Calculated properties

When gaseous RuF4 (name: ruthenium tetrafluoride) is calculated with ωB97M-V without VV10//ωB97X-D3(BJ), the dipole moment is 0.01 D.

When gaseous RuMeF3 (name: trifluoro(methyl)ruthenium) is calculated with B2GP-PLYP-D3(BJ)//ωB97X-D3(BJ) (remark: not checked against measurements; a ground state's spin is unsure; lacks the spin-orbit correction), the adiabatic ionization energy (the cation is rearranged) is 10.00 eV.

We ran RPBE + Boltzmann transport on rock-salt hafnium mononitride (Fm-3m, cubic) (remark: the same calculation in r2SCAN missed its lab check; the phonons aren't converged) and found that its phonon-limited resistivity at 295 K is 14.0 μΩ cm, its phonon-limited resistivity at 373 K is 18.4 μΩ cm and its phonon-limited resistivity at 673 K is 35.1 μΩ cm.

When Si (Fd-3m) with In on 3.12% of the Si sites (1.5×10²¹ cm⁻³) (periodic array of neutral dopants, at the undoped r2SCAN lattice, no spin-orbit coupling) is calculated with LAK on r²SCAN geometries (remark: not checked against measurements), the number of free holes per dopant is 1.

When the MoO2F2 adsorbate on Mo(110) is calculated with rev-vdW-DF2 (remark: this method missed its lab check), the adsorption energy (negative if bound) is -4.05 eV and the formation energy (against Mo(s), HF(g), H2O(g) and H2(g)) is -4.48 eV.

We ran DFT (PBEsol) on the band of the bend of SiH bonded to Ge and two Si (2 modes per cell) at the reacting site before the step SiH2Cl* → SiH* + HCl(g) (at two bonded surface atoms (Ge-SiH2Cl and Ge-H)) on Si(110) covered with hydrogen except at the reacting site (A_cell = 1.3 nm²) and found that its harmonic wavenumber (intensity-weighted mean) is 588 cm-1.

When vacancies created by randomly removing Rh atoms in rhodium aluminide (Pm-3m, cubic) (24% of Rh sites, equivalent to 11.8 per 100 total lattice sites, no thermal vibrations, isotropic average) is calculated with PBEsol + Kubo-Greenwood (remark: not checked against measurements), the residual resistivity is 98.7 μΩ cm and the residual resistivity per defect concentration is 8.4 μΩ cm per % of sites.

When the decomposition of chemisorbed or physisorbed Ti(NH3)F3 to surface-bound Ti(NH2)F3 and H on N/Ti-terminated TiN(100) is calculated with rev-vdW-DF2, the N-H distance in the transition state (breaking bond) is 1.37 Å, the magnitude of the transition state's imaginary frequency (rigid slab) is 1416 cm-1, the net Bader charge on the adsorbate in the transition state is -0.44 e and the zero-point correction to the forward barrier is -0.13 eV.

We ran r2SCAN meta-GGA on an O atom (bonded to 2 In and 1 Ga; 2.86 Å from the defect) at an O vacancy holding two H (charge +2; as one H on metal and a hydroxyl; the missing O was bonded to 2 Ga and 1 Zn; nearest metals Ga at 1.9 Å, Ga at 1.9 Å, Zn at 2.6 Å, In at 3.6 Å and Ga at 3.8 Å) in a-InGaZnO4 (low density, 5.24 g/cc) (remark: such values missed their lab check; a learned potential made the glass) and found that its quadrupole coupling C_Q of ¹⁷O is 4.36 MHz and its field-gradient asymmetry η is 0.81.

When a C–H defect pair (C(Si)–H(i)) in α-quartz silicon dioxide (P3221, trigonal) (charge state -1) is calculated with r2SCAN meta-GGA (remark: such values missed their lab check), the initial-state O 1s binding-energy shift from the perfect crystal (one atom 3.3 Å from the defect's centre, the lower in value of 2 sorts there) is -1.29 eV, the initial-state O 1s binding-energy shift from the perfect crystal (one atom 3.3 Å from the defect's centre, the higher in value of 2 sorts there) is -0.79 eV, the initial-state O 1s binding-energy shift from the perfect crystal (one atom 3.4 Å from the defect's centre) is -0.63 eV, the initial-state O 1s binding-energy shift from the perfect crystal (one atom 3.5 Å from the defect's centre) is -0.54 eV, the initial-state O 1s binding-energy shift from the perfect crystal (one atom 3.6 Å from the defect's centre) is -0.77 eV and the initial-state O 1s binding-energy shift from the perfect crystal (one atom 3.8 Å from the defect's centre) is -0.70 eV.

We ran harmonic transition-state theory on rev-vdW-DF2 on the step in which adsorbed TiI4 and adsorbed SiH3 react to give adsorbed TiI3 and adsorbed SiH3I on Si/Ti-terminated Ti5Si3(0001) (remark: this method missed its lab check on barriers; the program warned about an electronic state) and found that its log10 of the forward rate constant in s⁻¹ (200 °C, per site at unit coverages) is 0.0, its log10 of the forward rate constant in s⁻¹ (300 °C, per site at unit coverages) is 2.1 and its log10 of the forward rate constant in s⁻¹ (400 °C, per site at unit coverages) is 3.6.

We ran harmonic transition-state theory on rev-vdW-DF2 on NH3_ads + I_ads → NH2_ads + HI_ads over MnP-type RhSi(011) with Si termination (cell axes b < a < c) (remark: this method missed its lab check on barriers) and found that its log10 of the forward rate constant in s⁻¹ (200 °C, per site at unit coverages) is 0.2, its log10 of the forward rate constant in s⁻¹ (300 °C, per site at unit coverages) is 2.6, its log10 of the forward rate constant in s⁻¹ (400 °C, per site at unit coverages) is 4.3 and its log10 of the backward rate constant in s⁻¹ (300 °C, per site at unit coverages) is 11.4.

When the Rh(CO)3⁻ + NO channel of dissociative attachment to Rh(CO)3(NO) in the gas phase is calculated with B2GP-PLYP-D3(BJ)//ωB97X-D3(BJ) (remark: not checked against measurements), the thermochemical threshold energy at 0 K is -0.38 eV.

When gaseous AlCpCl (name: chloro(cyclopentadienyl)aluminium) is calculated with ωB97M-V//ωB97X-D3(BJ), the change in the cation's energy on relaxing from the neutral's geometry is -1.28 eV and the change in the anion's energy on relaxing from the neutral's geometry (the anion is rearranged) is -0.94 eV.

We ran HSE06 on r²SCAN geometries on a Ga atom (neighbours O at 1.84, 1.93, 1.96 and 2.08 Å; H at 1.60 Å; nearest metal Ga at 2.86 Å; 1.6 Å from the defect) at interstitial H (charge -1; as H on metal; nearest metals Ga at 1.6 Å, Ga at 1.7 Å, Ga at 2.9 Å, Ga at 3.1 Å and Ga at 3.2 Å) in amorphous 1:4:1 indium-gallium-zinc oxide (remark: such values missed their lab check; a learned potential made the glass; usually not the lowest form at this charge) and found that its quadrupole coupling C_Q of ⁷¹Ga is -16.5 MHz and its field-gradient asymmetry η is 0.17.

When the formation of the CF2CF2CFO⁺/F⁻ ion pair (cation rearranged) in electron collisions with free C2F5COF molecules (parent molecule: pentafluoropropionyl fluoride) is calculated with PBE0-D3(BJ)//ωB97X-D3(BJ) (remark: not checked against measurements), the thermochemical threshold energy at 0 K is 10.71 eV.

When the fragmentation of surface-bound SiIN(C(CH3)(NCH(CH3)2))(CH(CH3)2) into the adsorbates N,N'-diisopropylacetamidinate and SiI on the nickel/silicon-terminated (111) face of NiSi (iPr-amd: N,N'-diisopropylacetamidinate) is calculated with rev-vdW-DF2 (remark: this method missed its lab check; the surface itself rearranges; the saddle has no imaginary mode on a rigid slab; the saddle is mainly another motion than the bond's breaking), the activation barrier from the adsorbed reactant is 0.27 eV.

We ran RPBE on an isolated W adatom on Ru(0001) under 3% biaxial compressive strain (remark: not checked against measurements) and found that its hopping diffusion barrier in the easiest direction is 0.593 eV.

When one fluorine atom introduced into the amorphous Ta2N structure (individual cell, minimum-energy site, local environment: Ta at 2.21, 2.32, 2.71, 2.78 Å) is calculated with r2SCAN meta-GGA (remark: a most stable site has a host atom moved to another place, and a lower one may have been missed; a learned potential made the glass), the vibrational frequency of F in the fixed host (lowest of three modes) is 173 cm⁻¹, the vibrational frequency of F in the fixed host (middle of three modes) is 270 cm⁻¹ and the vibrational frequency of F in the fixed host (highest of three modes) is 273 cm⁻¹.

When a Zn atom (neighbours O at 1.87, 1.90, 2.11 and 2.37 Å; nearest metal In at 3.15 Å; 1.92 Å from the defect) at an O vacancy (charge +1; the missing O was bonded to 1 In and 3 Zn; nearest metals In at 1.8 Å, Zn at 1.9 Å, Zn at 2.2 Å, Zn at 2.6 Å and Zn at 3.3 Å) in a-InZnO (In:Zn = 1:1) is calculated with r2SCAN meta-GGA (remark: not checked against measurements; a learned potential made the glass; it may ionize in a larger cell; the isotropic part lacks core polarization; this form is never the stable one in HSE06), the isotropic ⁶⁷Zn hyperfine coupling is 13.0 MHz, the principal ⁶⁷Zn hyperfine value (smallest in size) is 8.4 MHz, the principal ⁶⁷Zn hyperfine value (middle in size) is 11.1 MHz and the principal ⁶⁷Zn hyperfine value (largest in size) is 19.6 MHz.

When the reaction [C2H5O]* + HfCp(NMe2)3 → NMe2* + [C2H5O]Hf(C5H5)(NMe2)2 (HfCp(NMe2)3 = (cyclopentadienyl)tris(dimethylamido)hafnium) at a full inhibitor layer of ethanol (bound by EtOH + OH* → C2H5O* + H2O; 5.9 per nm²), less one molecule per cell, on a-HfO2 with a surface OH coverage of 6.7 per nm² (slab cell with a surface area of 1.19 nm²) is calculated with ωB97M-V//r²SCAN+rVV10 (remark: not checked against measurements; a higher saddle may lie on the way; from a constrained structure, not a true saddle; one patch of a glass that a learned potential made; the constraint may raise the top), the transition-state energy (relative to the separated reactants) is 1.62 eV and the activation barrier (from the adsorbed state) is 2.70 eV.

When an isolated pair of neutral Ir and Hg atoms (lowest electronic state found, relative to the separate atoms) is calculated with scalar-relativistic Hartree-Fock (remark: not checked against measurements; lacks spin-orbit coupling, which matters here), the interaction energy (1.2 Å apart) is 146.8 eV, the interaction energy (1.3 Å apart) is 97.26 eV, the interaction energy (1.4 Å apart) is 65.45 eV, the interaction energy (1.5 Å apart) is 44.30 eV, the interaction energy (1.6 Å apart) is 30.12 eV and the interaction energy (1.8 Å apart) is 13.78 eV.

When a surface W atom (bonded to 10 W, and to O of the adsorbate; 0.3 Å above the adsorbate-free surface's top heavy atom) beside the adsorbed product of the step MoOCl4 → MoOCl3* + Cl* on bare W(110) (coverage 0.88 per nm²) is calculated with r²SCAN on r²SCAN+rVV10 geometries (remark: not fully relaxed in its magnetic state; the product may have lower forms), the Bader charge of W (ground state) is 0.62 e and the Bader charge of W (with the core hole, counting its charge) is 0.05 e.

We ran HSE06 hybrid DFT on P21/c-phase HfO2 with 6.25% of cation sites Y, 6.25% of cation sites Gd and 3.12% of O sites vacant to compensate charge (unstressed, disorder represented by a single Hf28Y2Gd2O62 quasirandom cell) (remark: not checked against measurements; 4f levels left out) and found that its computed band gap (counting any defect levels) is 5.32 eV.

When iron (Im-3m, cubic) (under [111] uniaxial tensile stress) is calculated with r2SCAN meta-GGA (remark: not checked against measurements; functionals differ widely for this metal; in PBEsol an instability sets in before the peak), the engineering tensile strain at the peak stress is 30 %.

When Pd on the Al site in Al3Pd2 (P-3m1, trigonal) (Al(2d) site) is calculated with r²SCAN + dilute-defect thermodynamics (remark: not checked against measurements), the effective formation energy at low temperature (stoichiometric crystal) is 2.36 eV.

When the reaction C5H9O2* + H* → tBuCOOH at a full inhibitor layer of pivalic acid (bound by tBuCOOH + OH* → C5H9O2* + H2O; 3.6 per nm²) on a-Al2O3 with a surface OH coverage of 7.2 per nm² (slab cell with a surface area of 1.11 nm²) is calculated with HSE06-D3(BJ)//r²SCAN+rVV10 (remark: r2SCAN+rVV10 missed its lab check on layers' densities and losses; one patch of a glass that a learned potential made; the slab has a lower form), the activation barrier is 1.01 eV, the reaction energy (to the adsorbed products) is 0.59 eV, the reaction energy (to the separated products) is 1.65 eV and the desorption energy of the gaseous product is 1.06 eV.

When the band of the antisymmetric N-H stretch of hydrogen-bonded NH2 bonded to Hf and Si (one mode per cell) at the reacting site after the step N-H* + Hf(OMe)4 → N-Hf(OMe)3* + MeOH on β-Si3N4(0001) with 6.0 NH2/nm² and 6.0 NH/nm² (A_cell = 1.5 nm²) is calculated with r²SCAN+rVV10 (remark: such values missed their lab check in r2SCAN+rVV10; the product may have lower forms; rough for a hydrogen-bonded group), the anharmonic wavenumber (Morse estimate) is 3340 cm-1.

When the gas-phase dissociative ionization e⁻ + EtSH → CH3CHSH + H⁺ + 2 e⁻ (parent molecule: ethanethiol) is calculated with B2GP-PLYP-D3(BJ)//ωB97X-D3(BJ) (remark: not checked against measurements), the thermochemical threshold energy at 0 K is 17.45 eV.

We ran CCSD(T)//ωB97X-D3(BJ) on the gas-phase dissociative ionization e⁻ + MoCl2Br → MoClBr + Cl⁺ + 2 e⁻ (remark: not checked against measurements) and found that its thermochemical threshold energy at 0 K is 16.81 eV.

When dissociative electron attachment to gas-phase AlCl2(NCO) forming NCO⁻ and AlCl2 is calculated with r²SCAN-D4//ωB97X-D3(BJ) (remark: not checked against measurements), the thermochemical threshold energy at 0 K is 1.64 eV.

When Si(OSiH3)(GeH3)2-GeH3 + HF2⁻(aq) (Si–Ge cleavage, cluster model of SiGe under native oxide) (plus 3 explicit H2O, etchant conc. 1 M, proceeding associatively) is calculated with PBE0-D3(BJ)/SMD//B3LYP-D4 (remark: this method missed its lab check), the Gibbs energy of the reactant complex relative to the separated reactants (25 °C) is 34.3 kJ/mol, the Gibbs energy of the first transition state relative to the separated reactants (Si-F forms and 2 H transfers, 25 °C) is 55.2 kJ/mol, the Gibbs energy of the first intermediate relative to the separated reactants (adduct, 25 °C) is 50.8 kJ/mol, the Gibbs energy of the second intermediate relative to the separated reactants (with the bond broken and a new group on the center, 25 °C) is 61.9 kJ/mol, the Gibbs energy of the third transition state relative to the separated reactants (Si-F forms and H transfer, 25 °C) is 72.7 kJ/mol and the Gibbs energy of the third intermediate relative to the separated reactants (with the bond broken and a new group on the center, 25 °C) is 66.1 kJ/mol.